Calculated properties

## a-SiO<sub>2</sub> (4.1 OH/nm²), bis(ethylcyclopentadienyl)ruthenium adsorbed on a full inhibitor layer of benzotriazole (bound by benzotriazole + OH* → C6H4N3* + H2O; 2.1 per nm²), less one molecule per cell,, 1.45 nm² cell
rev-vdW-DF2//r2SCAN+rVV10 results
remark: not checked against measurements; a better pose may have been missed; one patch of a glass that a learned potential made; the reference layer relaxed to a lower form; the slab has a lower form
E<sub>ads</sub> of the molecule (negative = bound): -0.80 eV